compound & case & method & remark & thermodynamic energy threshold E_thr at 0 K [eV] \\
\hline
gas-phase dissociative electron attachment e⁻ + 1-C4H8 → CH3CH2CHCH + H⁻ & parent molecule: 1-butene & ωB97M-V//ωB97X-D3(BJ) & not checked against measurements & 3.96 \\
gas-phase ion-pair formation e⁻ + Hf(NEt2)4 → Hf(NEt2)3⁺ (rearranged) + NEt2⁻ + e⁻ & - & PBE0-D3(BJ)//ωB97X-D3(BJ) & not checked against measurements & 7.94 \\
gas-phase dissociative electron attachment e⁻ + SiMe2Et → SiMe2⁻ + C2H5 & - & r2SCAN-D4//ωB97X-D3(BJ) & not checked against measurements & 1.93 \\
dissociative electron ionisation of isolated SiCl2(C2H4) to SiCl(C2H4)⁺ + Cl + 2e⁻ (cation rearranged) & - & ωB97M-V//ωB97X-D3(BJ) & not checked against measurements & 11.63 \\
electron-induced dipolar dissociation of gaseous BCl2I into I⁻ and BCl2⁺ & - & r2SCAN-D4//ωB97X-D3(BJ) & not checked against measurements & 7.77 \\
gas-phase dissociative ionization e⁻ + TiCl3(OiPr) → TiCl2(OiPr) + Cl⁺ + 2 e⁻ & - & r2SCAN-D4//ωB97X-D3(BJ) & not checked against measurements & 17.34 \\
the gas-phase dissociative ionization e⁻ + SiMe2Br → SiMe2⁺ + Br + 2 e⁻ & - & r2SCAN-D4//ωB97X-D3(BJ) & not checked against measurements & 10.93 \\
gas-phase dissociative electron attachment e⁻ + Ga(allyl)Me → GaMe + allyl⁻ & - & B2GP-PLYP-D3(BJ)//ωB97X-D3(BJ) & not checked against measurements & 0.37 \\
gas-phase dissociative electron attachment e⁻ + Ga(CH2tBu)Cl2 → GaCl2⁻ + CH2tBu & - & B2GP-PLYP-D3(BJ)//ωB97X-D3(BJ) & not checked against measurements & 0.13 \\
the gas-phase ion-pair formation e⁻ + SnH2(thf) → SnH2⁻ + THF⁺ + e⁻ & thf: tetrahydrofuran & PBE0-D3(BJ)//ωB97X-D3(BJ) & not checked against measurements & 8.52 \\
the gas-phase dissociative electron attachment e⁻ + GaCl3(OMe2) → GaCl2(OMe2) + Cl⁻ & - & ωB97M-V//ωB97X-D3(BJ) & not checked against measurements & 0.85 \\
dissociative electron capture by gaseous Pt(CO)4 to form the Pt(CO)3⁻ anion and neutral CO & - & PBE0-D3(BJ)//ωB97X-D3(BJ) & not checked against measurements & -0.69 \\
the gas-phase dissociative electron attachment e⁻ + PH2F → PHF⁻ + H & - & ωB97M-V//ωB97X-D3(BJ) & not checked against measurements & 2.28 \\
the gas-phase ion-pair formation e⁻ + CHClI2 → CHClI⁺ + I⁻ + e⁻ & - & r2SCAN-D4//ωB97X-D3(BJ) & not checked against measurements & 6.73 \\
gas-phase dissociative ionization e⁻ + InMe2Ph → InMePh⁺ + CH3 + 2 e⁻ & - & r2SCAN-D4//ωB97X-D3(BJ) & not checked against measurements & 8.27 \\
electron-induced dipolar dissociation of gaseous ReI2 into I⁻ and ReI⁺ & - & CCSD(T)//ωB97X-D3(BJ) & not checked against measurements & 7.86 \\